Simulation summary

Calculations on the reaction TiNI2* → TiI2* + N* on N/Ti-terminated TiN(100) with harmonic transition-state theory on rev-vdW-DF2 (remark: this method missed its lab check on barriers; a much lower path may exist) yield a decadic logarithm of the forward rate coefficient in s⁻¹ at 200 °C of -23.7, a decadic logarithm of the forward rate coefficient in s⁻¹ at 300 °C of -17.4, a decadic logarithm of the forward rate coefficient in s⁻¹ at 400 °C of -12.9 and a log10 kb (s⁻¹ per site, unit coverages) at 300 °C of 7.1.
With transition-state theory on optB88-vdW//r²SCAN+rVV10, we obtain for MoO2Br2 adsorbed on clean Co(0001) surface (0.84 nm² supercell, gas pressure 10 Pa) (remark: not checked against measurements; the adsorbed molecule has a nearly broken bond) a lg θeq for molecular adsorption at 250 °C, with no reactions considered of 0.0.
Calculations on GaN in P63mc (wurtzite, equibiaxial tensile strain in the (10-10) plane, out-of-plane stress relaxed) with DFT-r2SCAN (remark: past the first instability in r2SCAN) yield a lowest phonon frequency at 14% biaxial strain (small-supercell wavevectors, translational modes excluded, negative if imaginary) of 2.83 THz.
Calculations on an N atom (in H3N2; bonded to H and N, and to 2 Ru of the surface) of the adsorbed product of the step N2H4 → NHNH2* + H* (N2H4 dissociates at a bond to H) on Ru(0001), with a quarter layer of O in hcp hollows (2×2) (coverage 0.99 per nm²) with PBEsol ΔSCF on r²SCAN+rVV10 geometries (remark: the product may have lower forms) yield a N 1s binding energy (referenced to the Fermi level, calibrated to one measured line) of 399.52 eV.